When ZrTaSe4 (#12) is calculated with rVV10, the theoretical E_g is 0.00 eV.
When Ga2MoWO8F2 (P-4m2) (+1.6% uniaxial strain along [100]) is calculated with hybrid DFT (HSE06), the theoretical E_g is 4.80 eV.
We ran DFT (r2SCAN) on RbScTe2 (#194) (same cell size and shape as RbYTe2) and found that its theoretical E_g is 1.46 eV.
When ErMnNi4 (#216) is calculated with BLYP+U, the theoretical E_g is 0.00 eV.